compound, symmetry, method, E_form [eV/atom]
Ni3Cs2Se4, Fmmm, DFT-PBE, -0.66